[r²SCAN] monoclinic hafnia, substitutional Sr on the Hf site, total magnetic moment 0 μB for q = 0 and 1 μB for q = -1, metastable configuration at q = 0 (remark: one charge is never the lowest (negative U); from an extrapolated curve; such values missed their lab check): relaxation energy (charge 0, from the geometry of charge -1) = 4.48 eV, Huang Rhys factor (charge 0, from the geometry of charge -1) = 110
[HSE06] alpha-quartz silica, Ag at an interstitial site, total magnetization (μB): 0 for q = +1, 1 for q = 0 (remark: one charge is never the lowest (negative U); such values missed their lab check): relaxation energy (charge +1, from the geometry of charge 0) = 2.35 eV
[HISS] beta-Si3N4 (P63/m), As on N's site, on the N site with 3 Si neighbours at a mean 1.74 Å, net spin 0 μB at charge -2 and 1 μB at charge -3 (remark: it has rearranged away from the named sites; one charge is never the lowest (negative U); such values missed their lab check): relaxation energy (charge -2, from the geometry of charge -3) = 1.21 eV, Huang Rhys factor (charge -2, from the geometry of charge -3) = 41, effective phonon energy (charge -2, along the -2/-3 configuration coordinate) = 26 meV, relaxation energy (charge -3, from the geometry of charge -2) = 1.21 eV, Huang Rhys factor (charge -3, from the geometry of charge -2) = 38, effective phonon energy (charge -3, along the -2/-3 configuration coordinate) = 28 meV
[DD-r2SCAN] Si (silicon), substitutional Mg impurity, total magnetization (μB): 1 for q = -1, 0 for q = -2 (remark: such values missed their lab check): relaxation energy (charge -1, from the geometry of charge -2) = 0.12 eV, Huang Rhys factor (charge -1, from the geometry of charge -2) = 4.7, effective phonon energy (charge -1, along the -1/-2 configuration coordinate) = 26 meV, relaxation energy (charge -2, from the geometry of charge -1) = 0.16 eV, Huang Rhys factor (charge -2, from the geometry of charge -1) = 5.3, effective phonon energy (charge -2, along the -1/-2 configuration coordinate) = 30 meV
[HSE06] wurtzite GaN (P63mc), Si on N's site, net spin 1 μB at charge 0 and 0 μB at charge -1 (remark: such values missed their lab check): relaxation energy (charge 0, from the geometry of charge -1) = 0.51 eV, Huang Rhys factor (charge 0, from the geometry of charge -1) = 12, effective phonon energy (charge 0, along the 0/-1 configuration coordinate) = 37 meV, relaxation energy (charge -1, from the geometry of charge 0) = 0.55 eV, Huang Rhys factor (charge -1, from the geometry of charge 0) = 12, effective phonon energy (charge -1, along the 0/-1 configuration coordinate) = 40 meV
[HSE06] alpha-Al2O3 (R-3c), interstitial Ir, net spin 0 μB at charge -1 and 1 μB at charge -2 (remark: the same atoms are lower as another defect; such values missed their lab check): relaxation energy (charge -1, from the geometry of charge -2) = 2.73 eV
[HSE06] 4H-silicon carbide, substitutional Cu on the Si site, Si(h) site, total magnetization 3 μ_B (q = 0) and 2 μ_B (q = -1) (remark: such values missed their lab check): relaxation energy (charge 0, from the geometry of charge -1) = 0.27 eV, Huang Rhys factor (charge 0, from the geometry of charge -1) = 4.5, effective phonon energy (charge 0, along the 0/-1 configuration coordinate) = 48 meV, relaxation energy (charge -1, from the geometry of charge 0) = 0.27 eV, Huang Rhys factor (charge -1, from the geometry of charge 0) = 4.4, effective phonon energy (charge -1, along the 0/-1 configuration coordinate) = 50 meV
[HISS] InGaZnO4 (IGZO) (#10), complex formed by an O vacancy defect and substitutional Hf on the In site, cation-ordered cell, In site with 6 O neighbours (mean In–O 2.19 Å), O site with 1 Ga + 3 In neighbours (mean 2.15 Å), total moment 0 μB at q = +3 and 1 μB at q = +2 (remark: one charge is never the lowest (negative U); the pair isn't bound at some charges; such values missed their lab check): relaxation energy (charge +3, from the geometry of charge +2) = 1.25 eV, Huang Rhys factor (charge +3, from the geometry of charge +2) = 50, effective phonon energy (charge +3, along the +3/+2 configuration coordinate) = 21 meV, effective phonon energy (charge +2, along the +3/+2 configuration coordinate) = 20 meV, emission width at 0 K (hole capture at charge +2) = 0.48 eV